DFT results

copper(I) iodide, neutral I-site vacancy (V_I) in a sheet, calculated in a cell of 36 atoms / DFT (r2SCAN) / thickness between the outermost atoms: 5.798 Å / average outward breathing displacement of the defect's nearest neighbours: 1.857 Å / largest displacement of a host atom: 2.285 Å
ScGe₃ [Cmcm], neutral Ge-site vacancy (V_Ge) (site 3 of 3), calculated in a cell of 32 atoms / hybrid DFT (HSE06) / DOS within ~0.4 eV of E_F: 0.303 states/eV per atom
MgV2O2F8 [C2/m], sheet, 1 layer / rVV10 / energy of cleavage: 0.17 J m-2
TaRu5Al4 [P-1], neutral Ru vacancy (next to 6 Al, 6 Ru and 2 Ta), 30-atom cell, from the pure elements / DFT-PBEsol / energy of formation: 2.04 eV
Sn4Hg2Se2STe3 [Pm] / DFT (LDA) (remark: doubtful: it includes the strain energy of another functional's geometry) / energy of mixing ΔE_mix (reference states: Sn₄Hg₂S₃Te₃ and Sn₄Hg₂Se₃Te₃, both in space group Pm): -2.623 meV atom⁻¹
BeLa₃CrS₇ [P6₃], neutral S-site vacancy (V_S) (site 3 of 3), calculated in a cell of 24 atoms / DFT-PBEsol (remark: not the ground state; doubtful: the moment doesn't fit the electron count, so bands are partly filled on this k-mesh) / total magnetic moment per cell: 7.5 Bohr magnetons / max. atomic spin moment m_s: 3.141 Bohr magnetons
HfZrTi₂N₄ [P4/mmm], Ge at the Ti position (Ge_Ti), 1 out of 8 / SCAN+rVV10 (remark: doubtful: it includes the strain energy of another functional's geometry) / substitution energy: 5.52 eV
SnSi₄C [Imm2] / PET-MAD-S 1.6 (machine-learned potential) / B_0: 100 GPa
Ru₂CoNi [P6̄m2], (112̄0) surface plane, 7.8-Å-thick slab / OFR2 / DOS within ~0.2 eV of E_F: 1.322 states/eV per atom / degree of spin polarisation around E_F: -10.29 % / max. atomic spin moment m_s: 1.710 Bohr magnetons
Co2AuTe4 [I41/amd], Se substituting for Te, 1 in 16 / DFT-PBEsol / DOS within ~0.4 eV of E_F: 0.424 states/eV per atom
TlO4Br [Pnma] / MS0 / computed minimum direct band gap: 3.875 eV
Ca₂CuFeO₃Se [P4/nmm] / PBEsol+DMFT / maximum dynamically screened moment of a d shell in the paramagnetic state: 4.593 Bohr magnetons / max. instantaneous d moment: 4.630 Bohr magnetons
BaMnP₂S₈ [P3̄] / DFT (LDA) / orientationally averaged effective hole mass (harmonic average): 1.099 m_e / max. atomic spin moment m_s: 2.726 Bohr magnetons
Ta₂Nb₂N₅ [Cm] / DFT-PBEsol / DOS within ~0.4 eV of E_F: 0.214 states/eV per atom / energy of mixing ΔE_mix (reference states: Ta₄N₅ and Nb₄N₅, both in space group I4/m): -9.087 meV atom⁻¹
MnPd₆In [P4/mmm], Tl at the In position (Tl_In), 1 out of 4 / DFT (r2SCAN) / a: 3.955 Å / c: 7.911 Å / average of the 12 shortest interatomic distances from the doping site: 2.844 Å / ΔV_atom/V_atom: 0.479 %
La2Pd3AgP4 [P-4m2], As substituting for P (site 3 of 3), 25% As / hybrid DFT (HSE06) / DOS within ~0.4 eV of E_F: 0.263 states/eV per atom